Crystal  Case  Method  Remark  Result
W (110), bare  tetrakis(dimethylamido)hafnium adsorbed on a full inhibitor layer of acetone (bound by acetone → C3H5O* + ½ H2; 4.7 per nm²), less one molecule per cell,, lateral cell area 1.48 nm², under 10 Pa of gas  transition-state theory on rev-vdW-DF2//r²SCAN+rVV10  not checked against measurements; with estimated vibrations  log10 of the equilibrium fractional coverage of the molecular (non-dissociated) precursor state at 250 °C, ignoring its reactions -8.5
hydroxylated monoclinic HfO2(-111) slab with a terminal OH density of 2.3 nm⁻² and a bridging OH density of 2.3 nm⁻²  reaction O-H* + RuO4 → O-RuO3(OH)*, 1.31 nm² supercell  HSE06-D3(BJ)//r²SCAN+rVV10  r2SCAN+rVV10 missed its lab check on barriers; a lower path may exist; the reference surface relaxed to a lower form; the surface rearranged as it relaxed  transition-state energy relative to the separated reactants 0.02 eV
amorphous SiO2 with 4.1 OH/nm²  bis(ethylcyclopentadienyl)ruthenium adsorbed on a full inhibitor layer of octylphosphonic acid (bound by OctPO3H2 + OH* → PC8H18O3* + H2O; 4.1 per nm²), less one molecule per cell,, 1.45 nm² supercell  transition-state theory on optB88-vdW//r²SCAN+rVV10  not checked against measurements; one patch of a glass that a learned potential made; the reference layer relaxed to a lower form; the slab has a lower form; with estimated vibrations  Arrhenius E_des for intact molecular desorption at 250 °C 0.90 eV; log10(k_des/s⁻¹) for molecular desorption at 150 °C 7.5; log10(k_des/s⁻¹) for molecular desorption at 250 °C 9.6; log10(k_des/s⁻¹) for molecular desorption at 350 °C 11.0
Ru(0001) with a (2×2) overlayer of 0.25 ML O in hcp hollow sites  reaction Hf(OtBu)4 → Hf(OtBu)3* + OtBu* (Hf(OtBu)4 = tetrakis(tert-butoxo)hafnium), lateral cell area 1.76 nm², under 10 Pa of gas  transition-state theory on optB88-vdW//r²SCAN+rVV10  r2SCAN+rVV10 missed its lab check on sticking probabilities; includes a rearrangement of the surface; the saddle covers only part of the step; the saddle may be that of another motion  Arrhenius activation energy of the surface reaction starting from the adsorbed state at 250 °C 0.33 eV; log10 of the forward rate constant from the adsorbed state (s⁻¹) at 250 °C 10.5; log₁₀ of the forward reaction rate per surface site (s⁻¹) at 250 °C, back reaction ignored 4.0
bare TiN(100)  MoCl5 adsorbed on a full inhibitor layer of butylamine (bound by BuNH2 → C4H10N* + ½ H2; 5.6 per nm²), less one molecule per cell,, 1.78 nm² cell  r²SCAN+rVV10  -  minimum Mo(molecule)–N(inhibitor) distance 2.32 Å; nearest-neighbor distance from the molecule's Cl to surface Ti 2.46 Å; z-position of the precursor Mo relative to the top heavy atom of the undisturbed layer -2.8 Å; net charge of the adsorbed molecule by Bader charge analysis -1.44 e
(0001) surface of wurtzite CoO bearing 5.7 bridging OH groups per square nanometre, representing cobalt native oxide  reaction O-H* + HfCp(NMe2)3 → O-Hf(NMe2)3* + CpH (HfCp(NMe2)3 = (cyclopentadienyl)tris(dimethylamido)hafnium), 1.40 nm² supercell  optB88-vdW//r²SCAN+rVV10  not checked against measurements; this method nearly closes the oxide's gap  reaction energy from the separated reactants to the adsorbed products -2.15 eV; overall reaction energy, separated reactants to separated products -1.60 eV; product desorption energy 0.55 eV
amorphous MoO3 with 4.1 OH per nm² (a model of molybdenum's native oxide), carrying the product of O-H* + MoOF4 → O-MoOF3* + HF  reaction MoOF3* + H2 → MoHOF2* + HF, 1.46 nm² cell  optB88-vdW//r²SCAN+rVV10  not checked against measurements; from a constrained structure, not a true saddle; one patch of a glass that a learned potential made; the precursor's own reaction is doubtful  transition-state energy relative to the separated reactants 1.38 eV
amorphous Al2O3 with 7.2 OH/nm²  reaction O-H* + MoCl5 → O-MoCl4* + HCl at a full inhibitor layer of pinacolborane (bound by HBpin + H* → BC6H12O2* + H2; 2.7 per nm²), less one molecule per cell,, 1.11 nm² supercell  rev-vdW-DF2//r²SCAN+rVV10  not checked against measurements; one patch of a glass that a learned potential made; the slab has a lower form  transition-state energy relative to the separated reactants 0.03 eV; ΔE‡ (from the adsorbed state) 1.10 eV; change in transition-state energy on inhibition, inhibited minus uninhibited, most favourable site on each surface 1.04 eV; reaction energy from the separated reactants to the adsorbed products -0.80 eV; overall reaction energy, separated reactants to separated products -1.08 eV
Cu (110), bare  MoCl5 adsorbed, 1.08 nm² supercell  transition-state theory on optB88-vdW//r²SCAN+rVV10  not checked against measurements  Arrhenius E_des for intact molecular desorption at 250 °C 3.76 eV; log10(k_des/s⁻¹) for molecular desorption at 150 °C -26.7; log10(k_des/s⁻¹) for molecular desorption at 250 °C -18.1; log10(k_des/s⁻¹) for molecular desorption at 350 °C -12.3; log10(k_des/s⁻¹) for molecular desorption at 450 °C -8.2
hydroxylated h-La2O3(0001) with 10.0 OH nm⁻²  reaction HfCl4 → HfCl3* + Cl* at a full inhibitor layer of butanethiol (bound by BuSH + OH* → C4H9S* + H2O; 5.8 per nm²), less one molecule per cell,, lateral cell area 1.20 nm², under 10 Pa of gas  transition-state theory on rev-vdW-DF2//r²SCAN+rVV10  not checked against measurements; from a constrained structure, not a true saddle; other bonds change too; the inhibitors move aside, over an unknown barrier; the product can fall back, so it assumes a further step that takes 1 s; the slab has a lower form; the surface has many forms, and lower ones may exist; the top may be a constrained point on the way into the layer; with estimated vibrations  log10 of the site-normalised net rate (s⁻¹) at 150 °C, parallel reactions not considered -5.2; log10 of the site-normalised net rate (s⁻¹) at 250 °C, parallel reactions not considered -4.8; log10 of the site-normalised net rate (s⁻¹) at 350 °C, parallel reactions not considered -5.3
Mo (110), bare  reaction C3H9Si* → CH3* + C2H6Si* at a full inhibitor layer of chlorotrimethylsilane (bound by SiMe3Cl → SiC3H9* + Cl*; 2.0 per nm²), 1.54 nm² supercell  r²SCAN+rVV10  this method missed its lab check on layers' densities and losses  activation barrier 0.43 eV
hydroxylated monoclinic ZrO2(-111), with 4.5 bridging OH per nm², carrying the product of O-H* + MoOF4 → O-MoOF3* + HF  reaction MoOF3* + H2 → MoHOF2* + HF, lateral cell area 1.33 nm², under 10 Pa of gas  transition-state theory on rev-vdW-DF2//r²SCAN+rVV10  not checked against measurements; the saddle may be that of another motion  log10(k_rev/s⁻¹) at 250 °C 11.2; log10 of the reactive uptake coefficient at 250 °C -14.6
AlN(0001), with NH2 on three in four of the top Al atoms and NH3 on the rest, carrying the product of Ru(chd)(CO)3 → Ru(chd)(CO)2* + CO  reaction Ru(chd)(CO)2* + H2 → Ru(chd)(CO)2(H2) (which leaves the surface), 1.00 nm² cell  r²SCAN+rVV10  not checked against measurements; the polar slab has an unscreened field; the surface rearranged as it relaxed  overall reaction energy, separated reactants to separated products -0.42 eV
(0001) facet of wurtzite-type ZnO bearing 5.6 bridging hydroxyl (OH) groups per square nanometer  HfCl4 adsorbed on a full inhibitor layer of (dimethylamino)trimethylsilane (bound by SiMe3(NMe2) + H* → SiC3H9* + C2H7N; 2.8 per nm²), 1.44 nm² supercell  r²SCAN+rVV10  it binds more strongly between the inhibitors; the polar slab has an unscreened field  minimum Hf(molecule)–H(inhibitor) distance 3.02 Å; z-position of the precursor Hf relative to the top heavy atom of the undisturbed layer 3.5 Å; net charge of the adsorbed molecule by Bader charge analysis 0.00 e
amorphous WO3 with 4.1 OH per nm² (a model of tungsten's native oxide), carrying the product of O-H* + RuCpEt(CO)2 → O-Ru(C5H5)(CO)2* + C2H6  reaction Ru(C5H5)(CO)2* + H2 → RuH(C5H5)(CO)2* + H* (with that H on an atom that held the fragment, and then RuC7H6O2 leaves to the gas), 1.46 nm² supercell  HSE06-D3(BJ)//r²SCAN+rVV10  not checked against measurements; one patch of a glass that a learned potential made; the precursor's own reaction is doubtful  ΔE‡ (from the adsorbed state) 1.19 eV; transition-state energy relative to the separated reactants 1.07 eV; E(adsorbed products) − E(separated reactants), with the surface annealed -0.18 eV; reaction energy from the separated reactants to the separated products, with the surface annealed 0.87 eV; product desorption energy 1.05 eV
Ge(100)-(2×1), with one H on each dimer atom  reaction AsH3 → AsH2* + H*, 1.28 nm² cell  optB88-vdW//r²SCAN+rVV10  not checked against measurements  reaction energy from the separated reactants to the adsorbed products 0.31 eV
bare Ru(0001) versus hydroxylated rutile SnO2(110), with 4.7 terminal OH and 4.7 bridging OH per nm²  initial uptake of bis(cyclopentadienyl)ruthenium with no inhibitor, precursor at 10 Pa  transition-state theory on rev-vdW-DF2//r²SCAN+rVV10 (no better than guessing on published processes)  this method missed its lab check on sticking probabilities; first steps on ideal surfaces, not a film's selectivity; this approach missed its lab check on selectivity; uptake on Ru(0001) may be too high  log10 of the Ru(0001)/SnO2 uptake rate ratio at 150 °C 21.3; log10 of the Ru(0001)/SnO2 uptake rate ratio at 250 °C 17.1; log10 of the Ru(0001)/SnO2 uptake rate ratio at 350 °C 14.3